Calculations on AlC2Ti2V (P3m1, No. 156) (keeping the Ti2NbAlC2 lattice) with hybrid DFT (HSE06) yield an average DOS within approximately ±0.4 eV of the Fermi level of 0.280 states/eV per atom.

Calculations on BiTeY2 (R-3m, No. 166) with rVV10+U yield a calculated energy gap of 0.0 eV.

Calculations on BiGaIn4P4 (Imm2, No. 44) with GFN1-xTB (tight binding) yield a VRH shear modulus G of 19.04 GPa, a Young's modulus E in the Hill approximation of 51.76 GPa, a VRH Poisson's ratio of 0.359, a speed of sound (longitudinal, polycrystalline) of 4.116 km s⁻¹, a polycrystalline transverse sound velocity of 1.931 km s⁻¹ and a Debye temperature from elastic constants of 213.1 K.

With DFT (r2SCAN), we obtain for Sn5S4Te (R-3m) (on the lattice of Pb5S4Te) a ⟨dNN⟩ of 3.021 Å and a mean distance between the tin site and the 6 closest atoms of 3.044 Å.

Calculations on CSi5 (P3m1, No. 156) with PET-OMat-S (machine-learned potential) (remark: without LO-TO splitting) yield a maximum zone-center phonon frequency (no LO-TO splitting) of 724 cm^-1.

Calculations on CuGa2LiSSe3 (Cm, No. 8) with PET-OMat-S (machine-learned potential) yield a K0 of 51 GPa.

Calculations on As5GaIn6P2 (R3m, No. 160) with PET-OMat-S (machine-learned potential) yield a formation energy per atom of -0.2 eV atom⁻¹.

With r2SCAN+D3(BJ)-ATM, we obtain for ClLuO4P2 (P4/mmm, No. 123) (remark: doubtful: the gap is so narrow that the bands may be crossed or inverted) a calculated energy gap of 0.1 eV.

With DFT (r2SCAN), we obtain for In5PdSc (P4/mmm, No. 123) a formation energy per atom of -0.4 eV atom⁻¹.

Calculations on O2SrTeZr (P4mm, No. 99) with WC yield a volume per atom of 21 Å3/atom.

With DFT (LDA), we obtain for CaCd3 (Pm-3m, No. 221) a volume per atom of 23 Å3/atom.

Calculations on Zr3C2 (R-3c) with r2SCAN+SOC yield a formation energy per atom of -0.8 eV atom⁻¹.

With rVV10, we obtain for ScGeSe3 (Cmc21) (+0.5% biaxial strain in the (010) plane) a volume per atom of 25 Å3/atom.

With PET-OMat-S+D3(BJ) (machine-learned potential), we obtain for CBrN (Pmmn) (at 4 GPa) a lowest zone-centre optic mode frequency (negative when imaginary) of 76.54 cm^-1.

With hybrid DFT (HSE06), we obtain for Pb5S6Zn (P-3m1, No. 164) a volumetric mass density of 7.251 g/cm3, a ⟨dNN⟩ of 2.891 Å, a unit cell dimension a of 4.106 Å, a unit cell dimension c of 20.29 Å and a mean distance between the zinc site and the 6 closest atoms of 2.694 Å.

Calculations on Cu4Ni2PtRh (Fmm2, No. 42) with DFT (PBEsol) yield a formation energy per atom of 0.0 eV atom⁻¹.

With DFT (LDA), we obtain for AlN2Nb (I41/amd, No. 141) an average DOS within approximately ±0.2 eV of the Fermi level of 0.218 states/eV per atom.

Calculations on BeP2Rb4 (R-3m, No. 166) with PET-OMat-S (machine-learned potential) yield a VRH shear modulus G of 7.32 GPa, a Young's modulus E in the Hill approximation of 18.87 GPa, a C11 of 26.34 GPa, a C12 of 10.54 GPa, a C13 of 6.13 GPa and a C33 of 35.91 GPa.

Calculations on GaB2As2Sb (P3m1) with DFT (r2SCAN) yield a volumetric mass density of 5.541 g/cm3, a ⟨dNN⟩ of 2.149 Å, a unit cell dimension a of 3.700 Å, a unit cell dimension c of 9.174 Å and a mean distance between the boron site and the 4 closest atoms of 2.207 Å.

Calculations on AgBaSrZn (F-43m, No. 216) with PET-OMat-S (machine-learned potential) yield a volume per atom of 33 Å3/atom.

With PET-OMat-S (machine-learned potential), we obtain for AlCoIrNb (F-43m, No. 216) a VRH shear modulus G of 73.44 GPa, a Young's modulus E in the Hill approximation of 197.0 GPa, a C11 of 268.3 GPa, a C12 of 176.6 GPa, a C44 of 100.7 GPa and a VRH Poisson's ratio of 0.342.

Calculations on ordered PtSe1.5Te0.5 (P3m1, No. 156) (at a pressure of 0.5 GPa) with DFT (LDA) yield a volume per atom of 20 Å3/atom.

With DFT (PBEsol), we obtain for Rb4AlGa3Si2Ge2 (Imm2) (+1.6% uniaxial strain along [001]) (remark: without LO-TO splitting) a maximum zone-center phonon frequency (no LO-TO splitting) of 421 cm^-1.

Calculations on CsHS (P21/m) (+0.5% biaxial strain in the (010) plane) with DD-RSH-CAM yield a calculated energy gap of 6.0 eV.

With r2SCAN+rVV10, we obtain for ZrTiNi2Ge4 (P4mm) (at 5 GPa) a volume per atom of 15 Å3/atom.

With DFT (PBEsol), we obtain for Ga2Y3N5 (R3m) an orientationally averaged effective hole mass (harmonic average) of 4.164 m₀.

With LAK, we obtain for BaInLiSb2 (I-4m2, No. 119) (remark: doubtful: it includes the strain energy of another functional's geometry) a formation energy per atom of -0.7 eV atom⁻¹.

With PBEsol+DMFT, we obtain for FeMn2Ni4Pt2 (Immm, No. 71) (remark: not the ground state) a maximum long-time d-shell magnetic moment in the paramagnetic phase of 3.358 Bohr magnetons and a maximum equal-time d-shell moment of 3.569 Bohr magnetons.

Calculations on In2IClBr4 (P1) with r2SCAN+rVV10 yield a calculated energy gap of 2.7 eV.

With r2SCAN+rVV10, we obtain for MoNNb (P31m, No. 157) a formation energy per atom of -0.8 eV atom⁻¹.

With HSE06+D3, we obtain for S4VY (P-1, No. 2) (at a pressure of 2 GPa) (remark: without LO-TO splitting) a maximum zone-center phonon frequency (no LO-TO splitting) of 561 cm^-1.

With DFT (PBEsol), we obtain for Ga4N2PSb (R3m, No. 160) (remark: doubtful: the cells may differ in a second way, such as a distortion that only some of them made, so their differences needn't come from the stated change; without LO-TO splitting) a maximum zone-center phonon frequency (no LO-TO splitting) of 677 cm^-1.